ZnPd2Cu (space group No. 225)
functional: MACE-MPA-0 (machine-learned potential)
cell volume per atom: 14.0 Å3/atom

VRu2 (space group No. 71)
functional: DFT-r2SCAN
lowest optical-branch frequency at the BZ center (negative for an imaginary mode): 76.07 cm⁻¹

WMoS3Se (space group No. 156), ε_[0001] = +2.4%, uniaxial
functional: DFT (LDA)
calculated energy gap: 0.81 eV

LaCoAl5 (space group No. 123), pressure: 3 GPa
functional: MACE-MPA-0 (machine-learned potential)
lowest optical-branch frequency at the BZ center (negative for an imaginary mode): 121.9 cm⁻¹